{"compound": "Au6AgSn5", "space_group": "Pm", "system": "Zn substituting for Ag, 1 in 4", "method": "r2SCAN meta-GGA", "substitution energy E_sub [eV]": -0.44}
{"compound": "MnPt₂Se₆", "system": "arsenic substitutional on selenium (AsSe) (next to 1 Mn and 2 Pt) in a sheet, 1 in every 18 substituted", "method": "HSE06 hybrid DFT", "remark": "doubtful: it includes the strain energy of another functional's geometry", "substitution energy E_sub [eV]": 1.19}